formula, symmetry, theory, remark, computed band-gap energy [eV]
Ba2 In1 Pr1 Se5, Cmc21, HSE, 4f levels left out, 1.9
H1 O8 V3, P21/m, DD-RSH-CAM, -, 4.7